First-principles data

Crystal; Symmetry; System; Functional; Remark; Work function Φ [eV]
Hf6N5; No. 12; (110) surface plane, 4.6 Å thin film; PBEsol; -; 3.68
Al2Zn2Mg; No. 139; (100) surface plane, 7.7 Å thin film; PBEsol; doubtful; 4.17
LiCaCoH6; -; (110) film, about 9 Å thick, with Br for the outermost H; r²SCAN; doubtful; 3.44
SrLa5Ag6; -; (010) film, about 8 Å thick ({110} on the underlying cubic axes), with Cu for the outermost Ag; vdW-DF-cx; -; 2.26
PdCo; No. 187; (11-20) surface plane, 6.6 Å thin film; r²SCAN; -; 4.45
Y2PTe; No. 166; (11-20) surface plane, 6.1 Å thin film; GAM; -; 3.29
SnVO2; No. 166; (11-20) surface plane, 7.6 Å thin film; HSE03; doubtful: this k-mesh is coarse for a metal; 3.92
niobium hemicarbide; -; film with its surfaces parallel to the (010) planes, roughly 8 Å in thickness, outermost Nb sites occupied by Zr; N12; -; 2.68
TiVRhGa; F-43m; (110) surface, 10.8 Å film; HSE06; doubtful: this k-mesh is coarse for a metal; 4.42
Hg3Sr; No. 194; (0001) surface plane, 10.2 Å thin film; PBEsol; -; 3.69
PtNi; No. 156; (11-20) surface plane, 4.0 Å thin film; HSE06; -; 4.45
Ni3Fe2Mn5; No. 65; (110) surface plane, 4.6 Å thin film; PBEsol; doubtful; 4.31
AgCa2N; No. 63; (001) surface plane, 4.9 Å thin film; r²SCAN; -; 2.62
TaTiC2; No. 164; (10-10) surface plane, 6.3 Å thin film; PBEsol; -; 4.07
Sn4NiIr; No. 123; (101) surface plane, 14.5 Å thin film; PBEsol; -; 4.30
Bi6AgPt; No. 148; (11-20) surface plane, 3.5 Å thin film; MGGAC; -; 4.61